DFT results

sapphire (Al₂O₃), pair made of Cl on the O site and an O interstitial, charge 0, spin 1/2, about C1 symmetry, nucleus: Al with 4 O at 1.77 to 1.85 Å and 1 Cl at 2.28 Å, 2.93 Å from the atom with the most spin by DD-PBE0 on HSE06 geometries (remark: this charge is never the stable one; the isotropic part lacks core polarization) → ²⁷Al isotropic hyperfine coupling constant -15.9 MHz, ²⁷Al anisotropic hyperfine constant b (A∥ = a + 2b) 0.88 MHz
w-AlN, Co on the Al site, charge +1, spin 5/2, about C3v symmetry, nucleus: Al with 4 N at 1.88 to 1.94 Å, 3.1 Å from the atom with the most spin, mean of 3 alike by DD-PBE0 on HSE06 geometries (remark: the isotropic part lacks core polarization) → ²⁷Al isotropic hyperfine coupling constant 1.29 MHz, ²⁷Al anisotropic hyperfine constant b (A∥ = a + 2b) 0.89 MHz